Q: What does SevenNet-l3i5+D3(BJ) (machine-learned potential) give for tetragonal ordered CuIn0.5Al0.5Se2 [I-4] ((001) biaxial strain, ε = +1.5%)?
A: The volume is 23 Å^3/atom.

Task: estimate the r2SCAN meta-GGA result for NaInSTe [Cc].
Answer: frequency of the lowest Γ-point optical mode (negative values denote imaginary frequencies) 43.71 cm-1

Q: What does DFT-LDA give for tetragonal ScTe [P4/nmm]?
A: The density of states N(E) averaged over approximately EF ± 0.2 eV is 0.620 states/eV per atom and the mean carrier speed at the Fermi energy is 4.353 10⁵ m/s.

Q: What does AM05 give for BaLa2Cu [P4mm]?
A: The density of states N(E) averaged over approximately EF ± 0.2 eV is 1.231 states/eV per atom and the mean carrier speed at the Fermi energy is 2.946 10⁵ m/s.